Cr₈C₇P in C2
functional: DFT (PBEsol)
formation energy from the elements: 0.2 eV/atom

Fe₂CoNi₅ in Cmmm
functional: mTASK
density of states within about 0.4 eV of the Fermi energy: 0.487 states/eV per atom
spin polarization ratio near the Fermi energy: -50.52 %
largest on-site spin moment: 3.263 μ_B

CoAg in P3̄m1, Cd-for-Ag substitution (site 3 of 3), x_Cd = 16.7%
functional: DFT (PBEsol)
unit-cell edge length a: 2.694 angstrom
c lattice constant: 26.45 angstrom
average distance from the impurity site to the 12 nearest atoms: 2.803 angstrom
ΔV_atom/V_atom: 1.597 %

Cs₂Na₄CuAgO₄ in Cmmm
functional: DFT (PBEsol)
remark: doubtful: it relaxed to a cell whose proportions differ from the given one's by over 8%
calculated energy band gap: 1.6 eV